At the r²SCAN level, Mg₃IrAu₂ (space group P4/mmm, tetragonal) shows a volume per atom of 16.5 A^3/atom.